DFT results

Q: What does PBE give for V6SiAs (space group #200)?
A: The atomic volume is 13.1 Å^3/atom.

Task: estimate the r2SCAN+rVV10 result for PbAl2SrO6 (space group #123).
Answer: atomic volume 10.6 Å^3/atom

Task: estimate the PBEsol result for Hf2N2S (space group P-3m1).
Answer: atomic volume 13.9 Å^3/atom

Task: estimate the PBEsol result for Tl2Ni3S2 (space group #166) (biaxially strained by -1.5% in the (10-10) plane).
Answer: atomic volume 16.4 Å^3/atom